Simulation summary

Crystal & System & Functional & Remark & Result \\
\hline
TiN(111), with a full layer of F in the places of the next N & reaction F* + MoOCl4 → Cl* + MoOFCl3, 0.93 nm² cell & optB88-vdW//r2SCAN+rVV10 & r2SCAN+rVV10 missed its lab check on barriers; a lower path may exist; a structure isn't fully relaxed; its electronic state is in doubt; other bonds change too; the path was followed in a higher electronic state; the saddle may be that of another motion & apparent barrier (transition state vs. separated reactants) -0.53 eV; greatest barrier out of a local minimum on the reaction path 0.35 eV \\
amorphous HfO2 with 6.7 × 10¹⁴ F atoms/cm² & reaction MoO2Cl2 → MoO2Cl* + Cl* at a full inhibitor layer of (dimethylamino)trimethylsilane (bound by SiMe3(NMe2) + F* → C2H6N* + SiC3H9F; 2.5 per nm²), less one molecule per cell,, 1.19 nm² cell & rev-vdW-DF2//r2SCAN+rVV10 & not checked against measurements; one patch of a glass that a learned potential made; the slab has a lower form & apparent barrier (transition state vs. separated reactants) -0.22 eV; ETS − EIS, with the adsorbed state as initial state (IS) 0.85 eV; shift of the transition-state energy by the inhibitor, inhibited less uninhibited surface, each at its best site 0.32 eV; final-state energy with products adsorbed, relative to reactants at infinite separation -0.68 eV \\
a-SiO2 with a surface OH coverage of 4.1 per nm² & reaction O-[C5H10F3Si]* + HfCl4 → O-HfCl3* + [C5H10F3Si]Cl at a full inhibitor layer of (dimethylamino)dimethyl(3,3,3-trifluoropropyl)silane (bound by SiMe2(C2H4CF3)(NMe2) + H* → SiC5H10F3* + C2H7N; 2.1 per nm²), 1.45 nm² cell, gas at 10 Pa & transition-state theory on r2SCAN+rVV10 & not checked against measurements; one patch of a glass that a learned potential made; the slab has a lower form; with estimated vibrations & log₁₀ of the net reaction rate per surface site (s⁻¹) at 150 °C, side reactions ignored -15.7; log₁₀ of the net reaction rate per surface site (s⁻¹) at 250 °C, side reactions ignored -12.8; log₁₀ of the net reaction rate per surface site (s⁻¹) at 350 °C, side reactions ignored -10.8 \\
Ru (0001), bare & reaction C5H14NSi* → CH2* + C4H12NSi* at a full inhibitor layer of (dimethylamino)trimethylsilane (bound by SiMe3(NMe2) → SiC5H14N* + ½ H2; 1.9 per nm²), 1.57 nm² cell & transition-state theory on rev-vdW-DF2//r2SCAN+rVV10 & r2SCAN+rVV10 missed its lab check on layers' densities and losses; a lower path may exist; the products may lie far above their lowest places; with estimated vibrations & log10(k_−1/s⁻¹) for the reverse step at 250 °C 8.9 \\
W (110), bare & reaction [C6H5N]H* + AlEt3 → [C6H5N]AlEt2* + C2H6 (AlEt3 = triethylaluminium) at a full inhibitor layer of aniline (bound by aniline → C6H6N* + ½ H2; 2.7 per nm²), 1.48 nm² cell & optB88-vdW//r2SCAN+rVV10 & not checked against measurements & apparent barrier (transition state vs. separated reactants) -0.22 eV; ETS − EIS, with the adsorbed state as initial state (IS) 1.15 eV; final-state energy with products adsorbed, relative to reactants at infinite separation -1.78 eV; energy of the separated products relative to the separated reactants -1.33 eV \\